Simulation summary

When a C atom (bonded to 3 H and N; one of 2 alike) of gaseous 1-dimethylamino-2-methyl-2-propanol (Hdmamp) (isolated molecule) is calculated with r2SCAN+rVV10, the min. C-H bond distance is 1.09 angstrom, the longest C–H bond is 1.10 angstrom and the interatomic distance between bonded C and N atoms is 1.45 angstrom. When an unsupported (001) nanosheet comprising 4 cationic layers of t-Hf₀.₅Zr₀.₅O₂ (P42/nmc) (bare slab with cations ordered in alternating Hf and Zr planes, Miller indices for a 3.6 × 3.6 × 5.2 Å cell) is calculated with PBEsol on r2SCAN+rVV10 geometries (remark: not checked against measurements; it may have no barrier to the lower form; only metastable), the surface energy γ (mean of both faces) is 1.38 J m⁻², the energy difference E − Em (m: bulk monoclinic P21/c phase) is 658.1 meV per cation and the magnitude of the vacuum-level offset between the two faces is 0.00 eV.